Simulation summary

According to r²SCAN, Pt8Y3Sr in #156 has a volume of 19.0 Å³ per atom.

At the r²SCAN level, HfRhGe in P-62m shows an energy of formation of -0.93 eV per atom.

According to r²SCAN+rVV10, MoCuTeO6 in #113 has an effective density of valence states at 300 K of 3.2e+20 per cm³, a distance to the next valence band of its spin of 0.00 eV and a distance to the valence top of the other spin of 0.38 eV.

At the r²SCAN level, Ni12VTi3 in #123 shows an energy of formation of -0.37 eV per atom.